{"compound": "Sc4HfAg", "space_group": "P4/mmm", "method": "PET-OMat-S (machine-learned potential)", "remark": "without LO-TO splitting", "highest zone-center phonon [cm⁻¹]": 186}
{"compound": "intermetallic YZrCu2Al2", "space_group": "P-6m2", "method": "PET-MAD-S 1.6 (machine-learned potential)", "remark": "without LO-TO splitting", "highest zone-center phonon [cm⁻¹]": 314}
{"compound": "Sr3Sn2O7", "space_group": "Cmmm", "method": "DFT (PBEsol)", "remark": "without LO-TO splitting", "highest zone-center phonon [cm⁻¹]": 775}
{"compound": "magnesium zinc rubidium fluoride MgZnRb2F6", "space_group": "Fm-3m", "method": "DFT (PBEsol)", "remark": "without LO-TO splitting", "highest zone-center phonon [cm⁻¹]": 474}